DFT results

A sheet of Ga2SeS (uniaxial ε = -1% along the shortest lattice translation) was studied in revTPSS (remark: doubtful), where its orientationally averaged effective hole mass (harmonic average) equals 2.683 m₀.
Within DFT (PBE), TaTi2N3 (space group P-6m2) is found to have a magnetic moment per atom of 0.2 μB per atom.
Within DFT-LDA, AlGaInP3 (space group Imm2, #44) (biaxially strained by +3% in the (001) plane) is found to have an orientationally averaged effective hole mass (harmonic average) of 0.224 m₀.
MoWC (space group I-4m2, #119) (+1.6% strain along [110], no Poisson relaxation) was studied in SevenNet-l3i5 (machine-learned potential), where its strain energy Es equals 3.979 meV/atom and its σ (uniaxial, tension positive) equals 6.180 GPa.
PdPtMnFe9 (space group Pm, #6) was studied in DFT (PBEsol), where its average distance from the Mn site to its 8 nearest neighbors equals 2.440 Å.
beryllium difluoride (space group P6222, #180) was studied in DFT (PBEsol), where its effective mass of electrons equals 0.67 m₀.
HfGeSi2O8 (space group P2, #3) was studied in r2SCAN meta-GGA, where its E_f equals -2.7 eV/atom.
NbTi (space group Cmmm, #65) was studied in WC, where its DOS within ~0.2 eV of EF equals 1.655 states/eV per atom and its mean Fermi velocity ⟨vF⟩ equals 3.718 10⁵ m/s.
GaIn2Sb2As (space group P3m1, #156) was studied in HSE06 hybrid DFT, where its calculated band gap Eg equals 0.0 eV.
Within PW91, V2Ti2Si3Ge (space group Pm, #6) (+2.4% uniaxial deformation along [100]) is found to have a DOS within ~0.2 eV of EF of 0.699 states/eV per atom.
When unstrained InSb (zincblende, F-43m) is measured, the bulk modulus is 47 GPa. indium(III) antimonide (space group Fm-3m, #225) (in the InAs lattice) was studied in r2SCAN+SOC, where its K0 equals 137 GPa.
Cu3GeO4 (space group Cm) was studied in rVV10, where its average distance from the Cu site to its 4 nearest neighbors equals 2.056 Å.
Tl2PdSi2 (space group P-3m1, #164) was studied in r2SCAN meta-GGA, where its DOS within ~0.2 eV of EF equals 0.317 states/eV per atom.
MgPt3O6 (space group Cmmm) was studied in LAK (remark: doubtful: it includes the strain energy of another functional's geometry), where its E_f equals -1.2 eV/atom.
HfPtS4 (space group P2/m) (+1.6% biaxial strain in the (100) plane) was studied in PBE+D3(BJ) (remark: without LO-TO splitting), where its highest phonon wavenumber at q = 0 (without LO–TO splitting) equals 341 1/cm.
A sheet of MoV2O8 was studied in DFT (PBEsol), where its effective mass of electrons equals 0.90 m₀.